First-principles data

Calculations on polar o-HfO2 (101) (bulk Pmn2_1, free-standing slab, 6 cation layers) (indexed on a 3.4 × 5.1 × 3.8 Å cell, with 1 × (F⁻ added on the positive face and O replaced by F on the negative face) per 26 Å² cell) with r2SCAN+rVV10 (remark: not checked against measurements; includes the effect of the field from its faces' net charge; it may have no barrier to the lower form; only metastable) yield an area-normalized excess energy ΔE/2A (average of both faces, relative to the crystal and free HF and H2O at 0 K) of 1.441 J m-2, a formation energy relative to bulk monoclinic P21/c and gas-phase HF and H2O at 0 K of 501.6 meV per cation and an energy relative to the most stable structure found for this film of 23 meV per cation.